{"formula": "bare buckled-dimer Ge(100)-p(2×2) + F (15.6 nm⁻²)", "case": "recoil ejection of F from the surface, PKA: outermost F with 1 F–Ge bond to the surface, direction: outward normal, cell: 1.28 nm², temperature: 0 K", "xc": "r²SCAN molecular dynamics", "remark": "not checked against measurements", "outward kinetic energy left to the F once it has escaped (estimated after a recoil of 6.694 eV) [eV]": 0.56, "outward kinetic energy left to the F once it has escaped (estimated after a recoil of 7.335 eV) [eV]": 1.44}
{"formula": "initially bare Al(111), then modified (added O: 14.5 per nm²)", "case": "recoil ejection of O from the surface, kick along the outward normal to the O atom, which has 3 O-Al bonds to the surface and is outermost, 0.83 nm² cell at 0 K", "xc": "r²SCAN", "mean length of its O-Al bonds to the surface (before the kick) [Å]": 1.78, "Bader charge of the kicked O (before the kick) [e]": -1.70, "mean Bader charge of the Al bonded to it (before the kick) [e]": 2.00}
{"formula": "O abstraction from HCHO* forming CH2* and O* on Mo(110) functionalized with 2.3 acac per nm²", "case": "1.75 nm² cell, acac: acetylacetonate", "xc": "harmonic transition-state theory on RPBE//rev-vdW-DF2", "remark": "the layer rearranges into a lower form than its reference; the layer has a lower arrangement that the search missed", "log10 of the backward rate constant in s⁻¹ (300 °C, per site at unit coverages)": -8.3}
{"formula": "amorphous In-Ga-O with In:Ga = 1:1", "case": "Ga atom (bonded to 4 O; 1.78 Å from the defect) at an O vacancy (charge +2; the missing O was bonded to 1 In and 2 Ga; nearest metals Ga at 1.8 Å, Ga at 2.3 Å, In at 2.5 Å, In at 3.1 Å and In at 3.4 Å)", "xc": "r²SCAN", "remark": "not checked against measurements; a learned potential made the glass; without the cell's charged background, about 0.2 eV higher per unit of positive charge; with the core hole its sign may differ", "initial-state Ga 1s binding-energy shift (relative to its element's mean in the defect-free film) [eV]": -0.03, "initial-state Ga 1s binding-energy shift (relative to the same atom without the defect) [eV]": -0.15}
{"formula": "scandium-doped HfO2, antipolar orthorhombic phase (Pbca), 6.25% of cation sites doped, 1.56% of oxygen sites vacant as compensation", "case": "epitaxially strained to the (001) plane of the polar phase at -1% biaxial strain, in its own lowest-energy orientation, single Hf30Sc2O63 SQS", "xc": "HSE06 on r²SCAN+rVV10 geometries", "remark": "not checked against measurements", "highest filled level relative to the polar Pca21 film's (aligned at the anions) [eV]": -0.13, "lowest empty level relative to the polar Pca21 film's (aligned at the anions) [eV]": -0.05}
{"formula": "missing Ge atom close to the SiO2/Ge(001) heterointerface", "case": "2.0 Å deep on the Ge side of interface 1, 4 Ge bonds at the site", "xc": "TASK", "remark": "one site in one model; one charge is only metastable; not converged with the cell's size; the same calculation in HSE06 missed its lab check", "transition level above valence band of Ge (0/-1) [eV]": -0.10, "transition level above valence band of Ge (-2/-3) [eV]": 1.02, "transition level above valence band of Ge (-3/-4) [eV]": 1.20}
{"formula": "bixbyite In2O3", "case": "point defect Rh_In, at the In site with 6 O neighbors (average distance 2.18 Å), spin moment 2 μB in the +2 charge state and 1 μB in the +1 charge state", "xc": "r²SCAN", "mass-weighted displacement ΔQ between the charge states (+2/+1) [amu^½ Å]": 1.40, "largest displacement of an atom between the charge states (+2/+1) [Å]": 0.10}
{"formula": "WF6 adsorbed on fluorinated α-Al2O3(1-102), with 8.2 terminal F and 8.2 bridging F per nm²", "case": "coverage 0.82 per nm², intact", "xc": "HSE06-D3//r²SCAN+rVV10", "remark": "not checked against measurements; the surface is metastable, as it has a lower form; a bond of the surface opens", "adsorption energy (negative if bound) [eV]": -0.89}
{"formula": "CoAl", "sg": "Pm-3m, #221", "case": "fully relaxed (112)[-1-11] shear deformation", "xc": "r²SCAN", "shear modulus (at small strain) [GPa]": 125}
{"formula": "CO* → C* + O* step on the Si-terminated NiSi2(111) surface at an Si precoverage of 15.6 atoms per nm²", "case": "periodic surface cell of 1.15 square nanometres", "xc": "optB88-vdW//rev-vdW-DF2", "remark": "not checked against measurements; the surface itself rearranges; an adsorbed state may be short-lived", "reaction energy (each species adsorbed separately) [eV]": -0.47}
{"formula": "zircon (ZrSiO4)", "case": "point defect Ba_Zr", "xc": "DD-RSH-CAM", "zero phonon line (electron capture at charge -1) [eV]": 5.87, "relaxation energy (electron capture at charge -1) [eV]": 1.50, "mean phonon energy (electron capture at charge -1) [meV]": 85, "lower bound on the Huang Rhys factor (electron capture at charge -1)": 17.5, "classical barrier to nonradiative capture (electron capture at charge -1) [eV]": 3.19, "emission peak if radiative (electron capture at charge -1) [eV]": 4.37}
{"formula": "interstitial H near the interface of nitrided SiO2 on Si(110)", "case": "distance to interface 2 = 5.1 Å, in a-SiO2, CN(O) = 1 at q = +1, CN(Si) = 1 at q = -1", "xc": "HSE", "remark": "one site in one model; this method missed its lab check", "isotropic H-1 hyperfine coupling of the atom with the most spin (charge state 0) [MHz]": 1455.8}
{"formula": "bare monoclinic WO3(001)", "case": "ordered monolayer of the carboxylic acid C12H25NO2 (R-COOH → RCOO* + H*, R = 11-aminoundecyl, H* on a surface anion), 3.69 molecules per nm², 2 per cell", "xc": "BEEF-vdW on rev-vdW-DF2 geometries", "remark": "not checked against measurements; protons moved, so the layer isn't quite the equation's product", "reaction energy per molecule (from the uncoated surface and the gas, negative if favourable) [eV]": -1.68}
{"formula": "bare monoclinic HfO2(-111)", "case": "C atom (bonded to 3 C and Pt) of intact adsorbed Pt(MeCp)Me3, coverage 0.76 per nm²", "xc": "r²SCAN ΔSCF on r²SCAN+rVV10 geometries", "remark": "its lab check passed, but had no case like this", "core-level C 1s binding energy (from the vacuum level of the adsorbate-free surface, calibrated to one measured line) [eV]": 290.50}
{"formula": "wurtzite AlN", "sg": "P63mc", "case": "Hf on Al's site next to Hf on Al's site, charge +1, spin 1/2, about Cs symmetry, nucleus: Al with 4 N at 1.88 to 1.90 Å, 5.34 Å from the atom with the most spin", "xc": "PBEsol on HSE06 geometries", "remark": "the isotropic part lacks core polarization", "isotropic ²⁷Al hyperfine coupling a [MHz]": 14.3, "axial ²⁷Al hyperfine coupling b (A∥ = a + 2b) [MHz]": 0.70}
{"formula": "polar orthorhombic (Pca21) ZrO2 with Sc on 6.25% of the cation sites and H on 3.12% of the anion sites", "case": "stress-free, one quasi-random Zr30Sc2O62H2 cell", "xc": "DFT-LDA", "remark": "not checked against measurements", "lattice constant a [Å]": 5.201, "lattice constant b [Å]": 5.012, "lattice constant c [Å]": 5.033}
{"formula": "ligand-transfer intermediate in the gas-phase reaction HfH2Cl2 + AlH3 → HfH3Cl + AlH2Cl", "case": "total spin 0, having both the existing and the new bonds", "xc": "PW6B95-D3(BJ)//ωB97X-D3(BJ)", "remark": "not checked against measurements", "enthalpy at 298 K relative to the separated reactants [kJ/mol]": -96.6}
{"formula": "rhombohedral BaTiO3", "sg": "R3m, #160", "case": "point defect Ca_Ti", "xc": "HSE", "remark": "a further charge may be stable", "highest stable charge [e]": 0.00, "lowest stable charge [e]": -2}
{"formula": "TaN", "sg": "P-62m, #189", "case": "V_Ta–He complex, energetically preferred site on the tantalum sublattice, helium adjacent to 6 N and 2 Ta", "xc": "RPBE on rescaled r²SCAN geometries", "remark": "not checked against measurements", "binding energy of interstitial He to the vacancy (positive if they attract, without zero-point energy) [eV]": 3.89, "binding energy of interstitial He to the vacancy (positive if they attract, with zero-point energy from r2SCAN) [eV]": 3.89}
{"formula": "ScF3(100) slab at its fivefold-coordinated site", "case": "ligand transfer F* + Si(CH3)3(NMe2) → NMe2* + SiF(CH3)3, which hands NMe2 to a top Sc atom (originally bonded to 5 F), in-plane supercell area: 1.62 nm2", "xc": "rev-vdW-DF2//r²SCAN+rVV10", "remark": "not checked against measurements", "adsorption energy before reaction (negative if bound) [eV]": -1.40, "reaction energy (from the separated reactants to the adsorbed products, before desorption) [eV]": -0.29, "reaction energy (from the separated reactants to the separated products, in the surface's lowest form found) [eV]": 0.14}
{"formula": "AlSb", "sg": "F-43m, #216", "case": "recoil event initiated on the antimony sublattice, [-0.08 -1 -0.75] knock-on in a 144-atom cell at 0 K, 4-fold coordinated by Al, launched 33° from the vector to a bonded neighbour, initial line of flight passing 0.7 Å from the Sb atom 4.3 Å ahead", "xc": "r²SCAN molecular dynamics", "remark": "not checked against measurements; from the kinematics of one head-on collision with a free atom", "minimum Xe ion energy to give the threshold recoil (for any lasting damage) [eV]": 23.7, "minimum electron energy to give the threshold recoil (for any lasting damage) [keV]": 756}
{"formula": "In dangling bond with two P and one O back bonds near the interface between Al2O3 and In-terminated InP(001)", "case": "0.4 Å into the InP from interface 2, the lower cation-terminated (001) face of InP against Al2O3, total charge +1, reaction: In-H → bare In + H in a nearby bond", "xc": "HISS", "remark": "one path at one site in one model; the atom ends bonded to another, not bare; the bonds that change differ from those named; the products have a lower arrangement; not checked against measurements", "energy of the final state relative to the neutral passivated site alone and a hole at the valence edge of InP [eV]": -0.40}
{"formula": "the reaction Ni(iPr-dad)2* → Ni(CH3CH(CH3)NCHCHNC(CH3)CH3)(iPr-dad)* + H* on Ni/Si-terminated NiSi(111) precovered with 7.8 Ni per nm²", "case": "1.54 nm² cell, iPr-dad: 1,4-diisopropyl-1,4-diazabutadiene", "xc": "r²SCAN+rVV10//rev-vdW-DF2", "remark": "the same calculation in rev-vdW-DF2 missed its lab check on clean surfaces' barriers; the barrier may be too high, as the path starts above the reactants' lowest state", "activation barrier from the adsorbed reactant [eV]": 1.20, "energy of the transition state relative to the gas-phase reactant [eV]": -2.24}
{"formula": "4H-SiC", "case": "Cl_C–As_Si complex, on the C h site and the Si h site, net spin polarization 1 μB in the +1 charge state and 0 μB in the 0 charge state", "xc": "HSE", "remark": "depends on the cell's size; such values missed their lab check", "emission width at 0 K (hole capture at charge 0) [eV]": 0.47}